According to r²SCAN with HSE06 band edges, a H_i center in chalcopyrite zinc tin phosphide in I-42d (Δμ at the growth limit of lowest defect ΔHf) has a formation energy for EF in the middle of the band gap of 1.60 eV.